Computed values

The (11-20) face of CSSc2 [P63/mmc, no. 194] (thickness t = 8.5 Å) was studied in PBEsol, where its surface energy γ equals 1.87 J m⁻².
The (010) surface of CdZn3S3Se [Cm] (5.9 Å film) was studied in PET-OMat-S (machine-learned potential), where its surface energy γ equals 0.34 J m⁻².
Within HISS+SOC, the (100) face of AgAuHf [P4/nmm, no. 129] (thickness t = 5.1 Å) (remark: doubtful: it includes the strain energy of another functional's geometry) is found to have a surface energy γ of 1.74 J m⁻².
Within r2SCAN, the (110) face of MoPdTi2 [Fm-3m, no. 225] (thickness t = 11.0 Å) is found to have a surface energy γ of 2.35 J m⁻².
Within HSE06, the (010) face of N6TiY5 [C2/m, no. 12] (thickness t = 15.1 Å) (remark: doubtful: it includes the strain energy of another functional's geometry) is found to have a surface energy γ of 1.92 J m⁻².
Within r2SCAN, the (010) face of ClGdO3Se [Pnma, no. 62] (thickness t = 7.0 Å) is found to have a surface energy γ of 0.42 J m⁻².
Within LDA, the (001) face of N2ScY [I41/amd, no. 141] (thickness t = 9.3 Å) is found to have a surface energy γ of 1.33 J m⁻².
Within GAM, the (10-10) surface of Zr6RuIn [R-3] (7.0 Å film) (remark: doubtful: it includes the strain energy of another functional's geometry) is found to have a surface energy γ of 1.85 J m⁻².
Within SOGGA, the (100) face of BaMnP2Rh [I-4m2, no. 119] (thickness t = 3.9 Å) (remark: doubtful: it includes the strain energy of another functional's geometry) is found to have a surface energy γ of 1.42 J m⁻².
The (001) face of Lu2O5Zr [Cmcm, no. 63] (thickness t = 16.1 Å) was studied in HISS+SOC (remark: doubtful: it includes the strain energy of another functional's geometry), where its surface energy γ equals 1.50 J m⁻².
The (100) face of perovskite CoO3Yb (thickness t = 10.8 Å) was studied in PBEsol, where its surface energy γ equals 1.74 J m⁻².
Within PET-MAD-S 1.6 (machine-learned potential), the (100) surface of Zr2PtGe2 [C2/m] (8.9 Å film) is found to have a surface energy γ of 1.83 J m⁻².
Within HSE06, the (010) surface of Sc4NS [C2/m] (6.7 Å film) (remark: doubtful: it includes the strain energy of another functional's geometry) is found to have a surface energy γ of 1.50 J m⁻².
The (010) face of In2Pt3Sb [Cmcm, no. 63] (thickness t = 10.6 Å) was studied in PBEsol, where its surface energy γ equals 1.01 J m⁻².
Within PET-OMat-S (machine-learned potential), the (100) face of Cu4Ni3 [C2/m, no. 12] (thickness t = 8.2 Å) is found to have a surface energy γ of 1.92 J m⁻².
The (100) face of Rh5Ru4 [I4/mmm, no. 139] (thickness t = 8.0 Å) was studied in r2SCAN, where its surface energy γ equals 2.77 J m⁻².
The (110) surface of La2AuGe [P4/mmm] (10.3 Å film) was studied in BEEF-vdW (remark: doubtful: it includes the strain energy of another functional's geometry), where its surface energy γ equals 0.72 J m⁻².
The (11-20) face of CdPb3S2Se2 [R-3m, no. 166] (thickness t = 4.2 Å) was studied in HSE06, where its surface energy γ equals 0.14 J m⁻².
The (100) face of PtRh3 [I4/mmm, no. 139] (thickness t = 7.6 Å) was studied in PBEsol, where its surface energy γ equals 2.70 J m⁻².
The (001) surface of Ti3Ni2Si4 [C2/m] (6.8 Å film) was studied in AM05 (remark: doubtful: it includes the strain energy of another functional's geometry), where its surface energy γ equals 2.24 J m⁻².
The (110) face of Co5Pd [P4/mmm, no. 123] (thickness t = 5.4 Å) was studied in PBEsol, where its surface energy γ equals 2.59 J m⁻².
Within EAM (force field), the (100) face of Al2Ni [C2/m, no. 12] (thickness t = 6.4 Å) is found to have a surface energy γ of 1.29 J m⁻².
Within PET-OMAD-S (machine-learned potential), the (11-20) face of CaNiO3 [R-3c, no. 167] (thickness t = 10.6 Å) is found to have a surface energy γ of 0.97 J m⁻².
The (010) face of Au2CsP [Cmcm, no. 63] (thickness t = 14.4 Å) was studied in HSE06, where its surface energy γ equals 0.15 J m⁻².
The (001) face of CHf2Ni [Cmcm, no. 63] (thickness t = 10.1 Å) was studied in MACE-MPA-0 (machine-learned potential), where its surface energy γ equals 2.19 J m⁻².
Within r2SCAN, the (110) face of O4TiV [C2221, no. 20] (thickness t = 13.8 Å) is found to have a surface energy γ of 0.84 J m⁻².
Within r2SCAN, the (101) surface of Sc3Co2Zn [P4/mmm] (5.9 Å film) (remark: doubtful: it includes the strain energy of another functional's geometry) is found to have a surface energy γ of 1.77 J m⁻².
Within HSE06, the (110) surface of MgInBi [F-43m] (9.9 Å film) (remark: doubtful: it includes the strain energy of another functional's geometry) is found to have a surface energy γ of 0.52 J m⁻².
Within r2SCAN, the (110) surface of Co2NiCu2 [I4mm] (6.9 Å film) (remark: doubtful: it includes the strain energy of another functional's geometry) is found to have a surface energy γ of 2.14 J m⁻².
The (010) face of ZnTiO3 (zinc metatitanate) [Cmc21, no. 36] (thickness t = 6.8 Å) was studied in r2SCAN, where its surface energy γ equals 0.59 J m⁻².
Within r2SCAN+SOC, the (100) face of GeLaPPd [P4/nmm, no. 129] (thickness t = 8.3 Å) (remark: doubtful: it includes the strain energy of another functional's geometry) is found to have a surface energy γ of 1.18 J m⁻².
The (10-11) face of diyttrium carbide electride (thickness t = 9.1 Å) was studied in PET-OMAD-S (machine-learned potential), where its surface energy γ equals 0.94 J m⁻².